HSE06 run on C11H10O4 in P-1 finished: calculated least direct gap = 3.35 eV, calculated band gap with spin-orbit coupling = 3.22 eV
HSE06 run on AcCrRuO6 in C2 finished: calculated least direct gap = 2.31 eV
HSE06 run on P4ON6 in Pc, monoclinic finished: calculated least direct gap = 6.04 eV, calculated band gap with spin-orbit coupling = 5.89 eV
HSE06 run on LiVF6 in C2/m finished: calculated least direct gap = 4.89 eV, calculated band gap with spin-orbit coupling = 4.88 eV
HSE06 run on WAmBaKO6 in F-43m, cubic finished: calculated least direct gap = 2.21 eV
HSE06 run on CaAsO2Br in P21/m finished: calculated least direct gap = 5.11 eV, calculated band gap with spin-orbit coupling = 4.52 eV
HSE06 run on LuSCl in Pmmn, orthorhombic finished: calculated least direct gap = 3.86 eV, calculated band gap with spin-orbit coupling = 3.82 eV
HSE06 run on Y3LiSi2O8F2 in C2/c, monoclinic finished: calculated least direct gap = 7.28 eV, calculated band gap with spin-orbit coupling = 7.15 eV
HSE06 run on NbCu3SeS3 in R3m, rhombohedral finished: calculated least direct gap = 3.00 eV, calculated band gap with spin-orbit coupling = 2.46 eV
HSE06 run on TiGdO3Cl in C2/m, monoclinic finished: calculated least direct gap = 4.96 eV
HSE06 run on CrFeCoO4 in Imma, orthorhombic finished: calculated least direct gap = 2.88 eV
HSE06 run on K2TeSe2 in Cmc2_1, orthorhombic finished: calculated least direct gap = 1.47 eV, calculated band gap with spin-orbit coupling = 1.24 eV, calculated least direct gap with spin-orbit coupling = 1.39 eV
HSE06 run on AlGdH6 in R-3m, rhombohedral finished: calculated least direct gap = 3.36 eV
HSE06 run on LaGeTe3 in P2_1/c, monoclinic finished: calculated least direct gap = 1.70 eV, calculated band gap with spin-orbit coupling = 1.22 eV, calculated least direct gap with spin-orbit coupling = 1.48 eV
HSE06 run on U2CrNaO8 in Cmmm, orthorhombic finished: calculated least direct gap = 3.06 eV, calculated band gap with spin-orbit coupling = 2.77 eV
HSE06 run on Ba2RhAs in P21/m finished: calculated least direct gap = 0.27 eV, calculated band gap with spin-orbit coupling = 0.11 eV, calculated least direct gap with spin-orbit coupling = 0.28 eV